Calculated properties

ωB97M-V/SMD//B3LYP-D4 run on the first transition state in the aqueous cleavage of the Hf-N bond of Hf(OH)3-NHHf(OH)3 (a cluster model of the oxidised surface of a nitride of Hf) by H2O2 (keeping its O-O bond), 3 further explicit waters, etchant at 1 mol/L, a path on which the metal first binds the new group; at this point: Hf-O forms finished: Hf-N Wiberg bond order (bond to the leaving group) = 0.57, intrinsic atomic orbital charge on the central Hf = 1.80 e, intrinsic atomic orbital charge on the leaving N = -0.99 e, Hf-O Wiberg bond order (forming bond) = 0.08